Computed values

At the rev-vdW-DF2 level, SiF3N(CH3)2 adsorbed on Si-terminated CoSi2(111) shows a d(C–N) in the adsorbate of 1.48 Å, a d(N–Si) in the adsorbate of 1.73 Å and a longest Si–F bond in the adsorbed species of 1.59 Å.